Calculated properties

Q: What does a calculation of effective masses (r2SCAN on HSE06's structure, without spin-orbit coupling) give for cubic Pb₂MgTeO₆?
A: The smallest principal effective mass of holes is 1.03 m₀, the hole effective mass in the heaviest direction is 1.03 m₀, the vertical energy spacing from the valence band edge to the next band below is 0.06 eV, the minimum energy separation to the next conduction band for states near the CBM is 1.85 eV and the smallest separation ΔE_min to the next band for near-edge hole states is 0.00 eV.

Q: What does a calculation of effective masses (r2SCAN on HSE06's structure, without spin-orbit coupling) give for rhombohedral LaGaO₃ [R-3c, no. 167]?
A: The smallest principal effective mass of holes is 0.95 m₀, the hole effective mass in the heaviest direction is 2.15 m₀, the vertical energy spacing from the valence band edge to the next band below is 0.71 eV, the minimum energy separation to the next conduction band for states near the CBM is 0.48 eV and the smallest separation ΔE_min to the next band for near-edge hole states is 0.14 eV.

Q: What does a calculation of effective masses (r2SCAN on HSE06's structure, without spin-orbit coupling) give for TlLu₂GaS₄ [R-3m, no. 166]?
A: The smallest principal effective mass of holes is 0.20 m₀, the hole effective mass in the heaviest direction is 0.57 m₀, the vertical energy spacing from the valence band edge to the next band below is 1.42 eV, the minimum energy separation to the next conduction band for states near the CBM is 0.37 eV and the smallest separation ΔE_min to the next band for near-edge hole states is 1.27 eV.

Q: What does a calculation of effective masses (r2SCAN on HSE06's structure, without spin-orbit coupling) give for KHf2N3 [I4/mmm]?
A: The smallest principal effective mass of holes is 0.47 m₀, the hole effective mass in the heaviest direction is 1.34 m₀, the vertical energy spacing from the valence band edge to the next band below is 0.00 eV, the minimum energy separation to the next conduction band for states near the CBM is 1.65 eV and the smallest separation ΔE_min to the next band for near-edge hole states is 0.00 eV.

Task: estimate the a calculation of effective masses (r2SCAN on HSE06's structure, without spin-orbit coupling) result for BiCuOS [P4/nmm, no. 129].
Answer: smallest principal effective mass of holes 0.77 m₀, hole effective mass in the heaviest direction 2.81 m₀, vertical energy spacing from the valence band edge to the next band below 0.56 eV, minimum energy separation to the next conduction band for states near the CBM 0.14 eV, smallest separation ΔE_min to the next band for near-edge hole states 0.36 eV and magnitude of the exchange splitting of the conduction band edge 0.00 eV

Q: What does a calculation of effective masses (r2SCAN on HSE06's structure, without spin-orbit coupling) give for Li₅SbO₅ [C2/m, no. 12]?
A: The smallest principal effective mass of holes is 1.20 m₀, the hole effective mass in the heaviest direction is 4.79 m₀, the vertical energy spacing from the valence band edge to the next band below is 0.86 eV, the minimum energy separation to the next conduction band for states near the CBM is 2.06 eV and the smallest separation ΔE_min to the next band for near-edge hole states is 0.01 eV.

Task: estimate the a calculation of effective masses (r2SCAN on HSE06's structure, without spin-orbit coupling) result for Cs₂IrTlH₆ [Fm-3m, no. 225].
Answer: smallest principal effective mass of holes 16.11 m₀, hole effective mass in the heaviest direction 16.11 m₀, vertical energy spacing from the valence band edge to the next band below 0.00 eV, minimum energy separation to the next conduction band for states near the CBM 0.00 eV, smallest separation ΔE_min to the next band for near-edge hole states 0.00 eV and magnitude of the exchange splitting of the conduction band edge 0.00 eV

Q: What does a calculation of effective masses (r2SCAN on HSE06's structure, without spin-orbit coupling) give for zircon-type LuPO₄?
A: The smallest principal effective mass of holes is 2.63 m₀, the hole effective mass in the heaviest direction is 8.72 m₀, the vertical energy spacing from the valence band edge to the next band below is 0.37 eV, the minimum energy separation to the next conduction band for states near the CBM is 0.42 eV and the smallest separation ΔE_min to the next band for near-edge hole states is 0.02 eV.

Q: What does a calculation of effective masses (r2SCAN on HSE06+D3's structure, without spin-orbit coupling) give for RbAgTe [P4/nmm, no. 129]?
A: The smallest principal effective mass of holes is 0.44 m₀, the hole effective mass in the heaviest direction is 28.72 m₀, the vertical energy spacing from the valence band edge to the next band below is 0.00 eV, the minimum energy separation to the next conduction band for states near the CBM is 0.33 eV and the smallest separation ΔE_min to the next band for near-edge hole states is 0.00 eV.

Q: What does a calculation of effective masses (r2SCAN on HSE06's structure, without spin-orbit coupling) give for SbAsO3 [R3m]?
A: The smallest principal effective mass of holes is 0.43 m₀, the hole effective mass in the heaviest direction is 3.44 m₀, the vertical energy spacing from the valence band edge to the next band below is 1.64 eV, the minimum energy separation to the next conduction band for states near the CBM is 0.57 eV and the smallest separation ΔE_min to the next band for near-edge hole states is 1.55 eV.

Q: What does a calculation of effective masses (r2SCAN on HSE06's structure, without spin-orbit coupling) give for cubic BaSnO₃?
A: The smallest principal effective mass of holes is 1.93 m₀, the hole effective mass in the heaviest direction is 1.93 m₀, the vertical energy spacing from the valence band edge to the next band below is 0.00 eV, the minimum energy separation to the next conduction band for states near the CBM is 3.84 eV and the smallest separation ΔE_min to the next band for near-edge hole states is 0.00 eV.

Q: What does a calculation of effective masses (r2SCAN on HSE06's structure, without spin-orbit coupling) give for hexagonal InGaO₃ [P6₃/mmc, no. 194]?
A: The smallest principal effective mass of holes is 1.53 m₀, the hole effective mass in the heaviest direction is 4.17 m₀, the vertical energy spacing from the valence band edge to the next band below is 0.28 eV, the minimum energy separation to the next conduction band for states near the CBM is 1.91 eV and the smallest separation ΔE_min to the next band for near-edge hole states is 0.01 eV.

Q: What does r²SCAN give for TlAuO₂ [Cmcm, no. 63]?
A: The smallest principal effective mass of holes is 0.78 m₀, the vertical energy spacing from the valence band edge to the next band below is 0.36 eV, the minimum energy separation to the next conduction band for states near the CBM is 0.00 eV and the r2SCAN minimum direct VB1–VB2 splitting near the VBM is 0.30 eV.

Q: What does a calculation of effective masses (r2SCAN on HSE06's structure, without spin-orbit coupling) give for SrBi₂O₄ [I4/mmm, no. 139]?
A: The smallest principal effective mass of holes is 0.80 m₀, the vertical energy spacing from the valence band edge to the next band below is 0.15 eV, the minimum energy separation to the next conduction band for states near the CBM is 2.65 eV and the smallest separation ΔE_min to the next band for near-edge hole states is 0.10 eV.

Q: What does r²SCAN give for Ca₂CdP₂ [Cmc2₁, no. 36]?
A: The smallest principal effective mass of holes is 0.24 m₀, the hole effective mass in the heaviest direction is 1.55 m₀, the hole density-of-states effective mass is 0.63 m₀, the vertical energy spacing from the valence band edge to the next band below is 0.15 eV, the smallest separation ΔE_min to the next band for near-edge hole states is 0.09 eV and the magnitude of the exchange splitting of the valence band edge is 0.00 eV.

Q: What does a calculation of effective masses (r2SCAN on HSE06's structure, without spin-orbit coupling) give for Tl₂WO₄ [P-3m1, no. 164]?
A: The smallest principal effective mass of holes is 2.05 m₀, the hole effective mass in the heaviest direction is 2.79 m₀, the vertical energy spacing from the valence band edge to the next band below is 0.65 eV, the minimum energy separation to the next conduction band for states near the CBM is 0.11 eV and the smallest separation ΔE_min to the next band for near-edge hole states is 0.34 eV.

Task: estimate the a calculation of effective masses (r2SCAN on HSE06's structure, without spin-orbit coupling) result for LiLuO₂ [I4₁/amd, no. 141].
Answer: smallest principal effective mass of holes 0.83 m₀, hole effective mass in the heaviest direction 11.49 m₀, vertical energy spacing from the valence band edge to the next band below 0.00 eV, minimum energy separation to the next conduction band for states near the CBM 0.62 eV and smallest separation ΔE_min to the next band for near-edge hole states 0.00 eV

Task: estimate the a calculation of effective masses (r2SCAN on HSE06's structure, without spin-orbit coupling) result for AgAlO₂ [I-42d, no. 122].
Answer: smallest principal effective mass of holes 2.11 m₀, vertical energy spacing from the valence band edge to the next band below 0.21 eV, minimum energy separation to the next conduction band for states near the CBM 4.67 eV and r2SCAN minimum direct VB1–VB2 splitting near the VBM 0.08 eV

Task: estimate the a calculation of effective masses (r2SCAN on HSE06's structure, without spin-orbit coupling) result for ordered Mg₀.₂₅Zn₀.₇₅O [P3m1, no. 156].
Answer: smallest principal effective mass of holes 1.42 m₀, vertical energy spacing from the valence band edge to the next band below 0.00 eV, minimum energy separation to the next conduction band for states near the CBM 2.10 eV and smallest separation ΔE_min to the next band for near-edge hole states 0.00 eV

Task: estimate the a calculation of effective masses (r2SCAN on HSE06's structure, without spin-orbit coupling) result for CuGa₂Si₂As₅ [C2, no. 5].
Answer: smallest principal effective mass of holes 0.37 m₀, hole effective mass in the heaviest direction 0.50 m₀, vertical energy spacing from the valence band edge to the next band below 0.01 eV, minimum energy separation to the next conduction band for states near the CBM 0.13 eV, smallest separation ΔE_min to the next band for near-edge hole states 0.00 eV and magnitude of the exchange splitting of the conduction band edge 0.00 eV

Task: estimate the a calculation of effective masses (r2SCAN on HSE06+D3's structure, without spin-orbit coupling) result for LiGaSe₂ [I4/mcm, no. 140].
Answer: smallest principal effective mass of holes 0.43 m₀, hole effective mass in the heaviest direction 1.70 m₀, vertical energy spacing from the valence band edge to the next band below 0.57 eV, minimum energy separation to the next conduction band for states near the CBM 1.94 eV, smallest separation ΔE_min to the next band for near-edge hole states 0.39 eV and average effective mass of the heavier carrier (r2SCAN) 0.58 m₀

Q: What does a calculation of effective masses (r2SCAN on HSE06's structure, without spin-orbit coupling) give for ilmenite-type MgSnO₃ [R-3, no. 148]?
A: The smallest principal effective mass of holes is 2.37 m₀, the hole effective mass in the heaviest direction is 3.39 m₀, the vertical energy spacing from the valence band edge to the next band below is 0.17 eV, the minimum energy separation to the next conduction band for states near the CBM is 3.25 eV and the smallest separation ΔE_min to the next band for near-edge hole states is 0.00 eV.

Q: What does r2SCAN+U give for LiNi₂CrO₄ [P2/m, no. 10]?
A: The smallest principal effective mass of holes is 0.86 m₀, the hole effective mass in the heaviest direction is 3.40 m₀ and the vertical energy spacing from the valence band edge to the next band below is 0.71 eV.

Task: estimate the r2SCAN+rVV10 result for LiBeSb [P63mc].
Answer: smallest principal effective mass of holes 0.11 m₀, hole effective mass in the heaviest direction 0.56 m₀, hole density-of-states effective mass 0.34 m₀, vertical energy spacing from the valence band edge to the next band below 0.13 eV, smallest separation ΔE_min to the next band for near-edge hole states 0.06 eV and magnitude of the exchange splitting of the valence band edge 0.00 eV